Calculated properties

tetragonal Na2VF6 [P42/mnm] by PBE+U -> maximum site-projected spin moment 0.990 Bohr magnetons